DFT results

Within PET-OMat-S (machine-learned potential), Ir2Cu5 (R-3m) is found to have an energy of formation of 0.05 eV per atom.

Within hybrid DFT (HSE06), Ba2NiCuAs2 (P-6m2) is found to have an energy of formation of -0.85 eV per atom.

Within optB86b-vdW, Ti2TaNbNi2Al10 (I4/mmm) (remark: doubtful: it includes the strain energy of another functional's geometry) is found to have an energy of formation of -0.28 eV per atom.

Within hybrid DFT (HSE06), La2Hg6SiGe (Amm2) is found to have an energy of formation of -0.36 eV per atom.